Simulation summary

α-cristobalite SiO2(101) with 4.9 single silanols per nm², etch step (*CH2)(*O)2SiF + HF(g) + HF(g) → (*CH2)(*O)SiF2 + *OH + HF(g) (HF breaking the Si-O back bond, with a second HF as the proton's relay; CH2 in place of one of the site's O neighbours), 1.63 nm² cell
functional: r²SCAN+rVV10
length of the newly formed Si–F bond in the product: 1.59 angstrom
length of the newly formed O–H bond in the product: 0.97 angstrom

a-Si3N4 surface at coverages of 4.3 nm⁻² for NH2 and 4.3 nm⁻² for NH, etch step (*N)3SiF + HF(g) → (*N)2SiF2 + *NH (HF breaking the Si-N back bond), at the Si atom initially bonded to one F (1.60 Å) and three N (1.73, 1.76, 1.78 Å), 1.78 Å bond cleaved, 1.16 nm² surface cell
functional: r²SCAN+rVV10
remark: its edge-sharing tetrahedra may be unusually reactive; one patch of a glass that a learned potential made; one site of one small amorphous model; the surface is metastable, as it has a lower form
length of the newly formed Si–F bond in the product: 1.59 angstrom
length of the newly formed N–H bond in the product: 1.01 angstrom